Computed values

| formula | system | theory | remark | binding energy of the two layers [J/m²] |
|---|---|---|---|---|
| WSSe | sheet, two layers, turned 180°, S over W | DFT-LDA | - | 0.212 |
| CdCl2 | sheet, two layers, parallel, Cl over Cd | DFT-LDA | - | 0.113 |
| InGaSeTe | isolated sheet, bilayer, one layer rotated by 180°, Te directly above In | r2SCAN+D3(BJ) | - | 0.243 |
| Bi2Se2Te | isolated sheet, bilayer, one layer rotated by 180°, Se directly above Te | vdW-DF-cx | - | 0.375 |
| GeSb2Se4 | isolated sheet, bilayer, 0° twist, Se atop Se | rev-vdW-DF2 | - | 0.205 |
| WSTe | sheet, two layers, parallel, S over Te | PBE+D3(BJ) | - | 0.392 |
| BiSbSe2Te | isolated sheet, bilayer, parallel stacking, Se over Sb | PBEsol+D3 | doubtful: it includes the strain energy of another functional's geometry | 0.368 |
| Bi2Te2S | sheet, two layers, turned 180°, Te over S | PBE+D3(BJ) | - | 0.399 |
| platinum diselenide | isolated sheet, bilayer, parallel stacking, Se over Pt | PBE+D3(BJ) | - | 0.441 |
| PbBi2Te4 | isolated sheet, bilayer, one layer rotated by 180°, Te over deeper-lying Te | rev-vdW-DF2 | - | 0.291 |
| bismuth(III) sulfide | isolated sheet, bilayer, parallel stacking, S over Bi | PBE+D3 | - | 0.316 |
| PtSSe | isolated sheet, bilayer, parallel stacking, Se over Pt | PBE+D3(BJ) | - | 0.433 |